Computed values

rutile TiO$_{2}$ with 1 Ti replaced by La and 1 by V in a supercell of 8 formula units, lowest arrangement found, stress-free, space group P1, the ideal rutile cell's axes a ≤ b; PBEsol on r2SCAN+rVV10 geometries (remark: not checked against measurements; the rutile cell is partly reconstructed); average a-axis dynamical effective charge of vanadium: 4.90 e; average Born dynamical charge of V along b: 4.65 e; average c-axis Born charge of vanadium: 5.30 e; average a-axis dynamical effective charge of oxygen: -2.53 e; average Born dynamical charge of O along b: -2.51 e; average c-axis Born charge of oxygen: -2.98 e